## ScHf4Zn5 (No. 123)
DFT-r2SCAN results
electrons per atom (filled shells, Sc 3d): 2.2
band centre from the Fermi level (filled shells, Sc 3d): -1.53 eV
electrons per atom (filled shells, Hf 5d): 3.6
band centre from the Fermi level (filled shells, Hf 5d): -1.94 eV
electrons per atom (filled shells, Zn 3d): 9.9
band centre from the Fermi level (filled shells, Zn 3d): -7.35 eV

## Y3Pd7Si4 (No. 12)
DFT-r2SCAN results
volume: 17.0 Å³ per atom

## NdCoGe (No. 129)
DFT-r2SCAN results
quadrupole coupling size (Ge): 5.51 MHz
highest NQR line (Ge): 0.881 MHz

## Sr3PdP4 (No. 71)
DFT-r2SCAN results
volume: 24.6 Å³ per atom

## La2Ir3AuSb4 (No. 115), Mössbauer signal from 193Ir nuclei
DFT-r2SCAN results
mean isomer shift against Ir metal: -0.44 mm/s

## Fr2Pt3O8 (No. 12)
DFT-r2SCAN results
formation energy: -0.85 eV per atom

## MgPt4CuAl2 (R-3m)
DFT-r2SCAN results
nearest neighbours (Pt–Al): 2.60 Å
nearest neighbours (Pt–Cu): 2.62 Å
nearest neighbours (Mg–Pt): 2.65 Å

## La3Ir2Pt2Si4 (No. 71)
DFT-r2SCAN results
electrons per atom (filled shells, La 5d): 2.1
band centre from the Fermi level (filled shells, La 5d): -2.92 eV
electrons per atom (filled shells, La 4f): 0.2
band centre from the Fermi level (filled shells, La 4f): -2.17 eV
electrons per atom (filled shells, Ir 5d): 8.0
band centre from the Fermi level (filled shells, Ir 5d): -3.59 eV